Computed values

| compound | space group | system | functional | result |
|---|---|---|---|---|
| Mn2Al3Ge | C2 | double counting: fixed, bands: r2scan, kelvin: 600 | r2SCAN+DMFT at 600 K with a fixed double counting | relative change in resistivity for a tenfold reduction in the assumed scattering rate 2 %; paramagnetic-state electron thermal conductivity at 600 K from dynamical mean-field theory 5.2 W/mK |
| V2Fe4GeSi | Pmmm | - | r2SCAN+DMFT at 600 K with a fixed double counting | relative change in resistivity for a tenfold reduction in the assumed scattering rate 25 %; paramagnetic-state electron thermal conductivity at 600 K from dynamical mean-field theory 17.3 W/mK |
| Co5CdIn10 | P2/m | - | r2SCAN+DMFT at 600 K with a fixed double counting | relative change in resistivity for a tenfold reduction in the assumed scattering rate 50 % |
| MnFe2 | Fd-3m | double counting: fixed, bands: r2scan, kelvin: 600 | r2SCAN+DMFT at 600 K with a fixed double counting | relative change in resistivity for a tenfold reduction in the assumed scattering rate 4 %; DMFT power factor in the paramagnetic state at 600 K 0.1 μW/(cm K²); paramagnetic-state electron thermal conductivity at 600 K from dynamical mean-field theory 14.1 W/mK |
| ScMnCo4Al2 | P4/mmm | double counting: fixed, bands: r2scan, kelvin: 600 | r2SCAN+DMFT at 600 K with a fixed double counting | relative change in resistivity for a tenfold reduction in the assumed scattering rate 28 %; paramagnetic-state electron thermal conductivity at 600 K from dynamical mean-field theory 6.3 W/mK |
| MnCu7 | Fm-3m | double counting: following, bands: r2scan, kelvin: 600 | r2SCAN+DMFT at 600 K | relative change in resistivity for a tenfold reduction in the assumed scattering rate 36 %; DMFT power factor in the paramagnetic state at 600 K 8.4 μW/(cm K²); paramagnetic-state electron thermal conductivity at 600 K from dynamical mean-field theory 60.3 W/mK |
| Mn3Te | Pmmn | double counting: fixed, bands: r2scan, kelvin: 600 | r2SCAN+DMFT at 600 K with a fixed double counting | relative change in resistivity for a tenfold reduction in the assumed scattering rate 0.00 %; DMFT power factor in the paramagnetic state at 600 K 0.1 μW/(cm K²); paramagnetic-state electron thermal conductivity at 600 K from dynamical mean-field theory 4.1 W/mK |
| Co3NiB2 | Pma2 | double counting: fixed, bands: r2scan, kelvin: 600 | r2SCAN+DMFT at 600 K with a fixed double counting | relative change in resistivity for a tenfold reduction in the assumed scattering rate 45 %; paramagnetic-state electron thermal conductivity at 600 K from dynamical mean-field theory 23.4 W/mK |
| MnFeSi2 | P2_1 | double counting: fixed, bands: r2scan, kelvin: 600 | r2SCAN+DMFT at 600 K with a fixed double counting | relative change in resistivity for a tenfold reduction in the assumed scattering rate 40 %; DMFT power factor in the paramagnetic state at 600 K 2.9 μW/(cm K²); paramagnetic-state electron thermal conductivity at 600 K from dynamical mean-field theory 4.8 W/mK |
| Fe3CoSi4 | P3_1 | double counting: fixed, bands: r2scan, kelvin: 600 | r2SCAN+DMFT at 600 K with a fixed double counting | relative change in resistivity for a tenfold reduction in the assumed scattering rate 39 %; paramagnetic-state electron thermal conductivity at 600 K from dynamical mean-field theory 3.6 W/mK |
| FeNi8 | I4/mmm | j: 0.2, double counting: fixed, bands: r2scan, kelvin: 600 | r2SCAN+DMFT at 600 K with J = 0.2 eV and a fixed double counting | relative change in resistivity for a tenfold reduction in the assumed scattering rate 49 % |
| Mn3Ge | Cmcm | double counting: fixed, bands: r2scan, kelvin: 600 | r2SCAN+DMFT at 600 K with a fixed double counting | relative change in resistivity for a tenfold reduction in the assumed scattering rate 1 %; DMFT power factor in the paramagnetic state at 600 K 0.0 μW/(cm K²); paramagnetic-state electron thermal conductivity at 600 K from dynamical mean-field theory 7.6 W/mK |
| FeTe | P6_3/mmc | double counting: fixed, bands: r2scan, kelvin: 600 | r2SCAN+DMFT at 600 K with a fixed double counting | relative change in resistivity for a tenfold reduction in the assumed scattering rate 19 %; paramagnetic-state electron thermal conductivity at 600 K from dynamical mean-field theory 9.2 W/mK |
| Co7Ni | P-6m2 | double counting: fixed, bands: r2scan, kelvin: 600 | r2SCAN+DMFT at 600 K with a fixed double counting | relative change in resistivity for a tenfold reduction in the assumed scattering rate 34 %; paramagnetic-state electron thermal conductivity at 600 K from dynamical mean-field theory 40.2 W/mK |
| Zr6MnCo12ZnAl6 | R-3 | double counting: fixed, bands: r2scan, kelvin: 600 | r2SCAN+DMFT at 600 K with a fixed double counting | relative change in resistivity for a tenfold reduction in the assumed scattering rate 49 % |
| Co3TiO8 | P2_1/c | double counting: fixed, bands: r2scan, kelvin: 600 | r2SCAN+DMFT at 600 K with a fixed double counting | relative change in resistivity for a tenfold reduction in the assumed scattering rate 25 %; paramagnetic-state electron thermal conductivity at 600 K from dynamical mean-field theory 3.0 W/mK |
| Fe2Co3NiGaSi | R3m | double counting: fixed, bands: r2scan, kelvin: 600 | r2SCAN+DMFT at 600 K with a fixed double counting | relative change in resistivity for a tenfold reduction in the assumed scattering rate 5 %; DMFT power factor in the paramagnetic state at 600 K 6.2 μW/(cm K²); paramagnetic-state electron thermal conductivity at 600 K from dynamical mean-field theory 9.6 W/mK |
| Mn2Co4AlSn | R-3m | double counting: fixed, bands: pbesol, kelvin: 600 | PBEsol+DMFT at 600 K with a fixed double counting | relative change in resistivity for a tenfold reduction in the assumed scattering rate 14 %; DMFT power factor in the paramagnetic state at 600 K 0.3 μW/(cm K²); paramagnetic-state electron thermal conductivity at 600 K from dynamical mean-field theory 8.6 W/mK |
| Mg2RuIrO6 | R3 | double counting: fixed, bands: r2scan, kelvin: 600 | r2SCAN+DMFT at 600 K with a fixed double counting | relative change in resistivity for a tenfold reduction in the assumed scattering rate 24 %; DMFT power factor in the paramagnetic state at 600 K 1.3 μW/(cm K²); paramagnetic-state electron thermal conductivity at 600 K from dynamical mean-field theory 5.2 W/mK |
| Sc2FeC2 | I4/mmm | double counting: fixed, bands: r2scan, kelvin: 600 | r2SCAN+DMFT at 600 K with a fixed double counting | relative change in resistivity for a tenfold reduction in the assumed scattering rate 62 % |
| Na3Mn6Ga2As6Te2 | P-3m1 | double counting: fixed, bands: r2scan, kelvin: 600 | r2SCAN+DMFT at 600 K with a fixed double counting | relative change in resistivity for a tenfold reduction in the assumed scattering rate 6 %; DMFT power factor in the paramagnetic state at 600 K 2.7 μW/(cm K²); paramagnetic-state electron thermal conductivity at 600 K from dynamical mean-field theory 0.9 W/mK |
| Mg2MnAu3Sb3 | Imm2 | double counting: fixed, bands: r2scan, kelvin: 600 | r2SCAN+DMFT at 600 K with no U on the anions and a fixed double counting | relative change in resistivity for a tenfold reduction in the assumed scattering rate 18 %; paramagnetic-state electron thermal conductivity at 600 K from dynamical mean-field theory 5.8 W/mK |
| KBa3Mn6Ga2As8 | P-3m1 | double counting: fixed, bands: r2scan, kelvin: 600 | r2SCAN+DMFT at 600 K with a fixed double counting | relative change in resistivity for a tenfold reduction in the assumed scattering rate 18 %; DMFT power factor in the paramagnetic state at 600 K 7.5 μW/(cm K²); paramagnetic-state electron thermal conductivity at 600 K from dynamical mean-field theory 1.3 W/mK |
| Mn5Fe2 | C2/c | - | r2SCAN+DMFT at 600 K with a fixed double counting | relative change in resistivity for a tenfold reduction in the assumed scattering rate 4 %; DMFT power factor in the paramagnetic state at 600 K 0.0 μW/(cm K²); paramagnetic-state electron thermal conductivity at 600 K from dynamical mean-field theory 14.0 W/mK |
| Ni12O13 | R-3 | double counting: following, bands: r2scan, kelvin: 600 | r2SCAN+DMFT at 600 K | relative change in resistivity for a tenfold reduction in the assumed scattering rate 8 %; DMFT power factor in the paramagnetic state at 600 K 7.5 μW/(cm K²); paramagnetic-state electron thermal conductivity at 600 K from dynamical mean-field theory 2.6 W/mK |
| Mn5Fe2H13 | P-31c | - | r2SCAN+DMFT at 600 K with a fixed double counting | relative change in resistivity for a tenfold reduction in the assumed scattering rate 1 %; DMFT power factor in the paramagnetic state at 600 K 15.5 μW/(cm K²); paramagnetic-state electron thermal conductivity at 600 K from dynamical mean-field theory 1.3 W/mK |
| Mn3AsN | P-4m2 | double counting: fixed, bands: r2scan, kelvin: 600 | r2SCAN+DMFT at 600 K with a fixed double counting | relative change in resistivity for a tenfold reduction in the assumed scattering rate 2 %; DMFT power factor in the paramagnetic state at 600 K 0.3 μW/(cm K²); paramagnetic-state electron thermal conductivity at 600 K from dynamical mean-field theory 7.1 W/mK |
| Co7ZnB4 | Cmmm | - | r2SCAN+DMFT at 600 K with a fixed double counting | relative change in resistivity for a tenfold reduction in the assumed scattering rate 43 %; paramagnetic-state electron thermal conductivity at 600 K from dynamical mean-field theory 16.7 W/mK |
| FeCoGe4 | Cmmm | - | r2SCAN+DMFT at 600 K with a fixed double counting | relative change in resistivity for a tenfold reduction in the assumed scattering rate 62 % |
| Ni4O5 | I4/m | double counting: following, bands: r2scan, kelvin: 600 | r2SCAN+DMFT at 600 K | relative change in resistivity for a tenfold reduction in the assumed scattering rate 7 %; paramagnetic-state electron thermal conductivity at 600 K from dynamical mean-field theory 4.9 W/mK |
| Fe3Al | I4/mmm | double counting: fixed, bands: r2scan, kelvin: 600 | r2SCAN+DMFT at 600 K with a fixed double counting | relative change in resistivity for a tenfold reduction in the assumed scattering rate 8 %; DMFT power factor in the paramagnetic state at 600 K 1.1 μW/(cm K²); paramagnetic-state electron thermal conductivity at 600 K from dynamical mean-field theory 8.9 W/mK |
| orthorhombic Co2P | - | - | r2SCAN+DMFT at 600 K with a fixed double counting | relative change in resistivity for a tenfold reduction in the assumed scattering rate 66 % |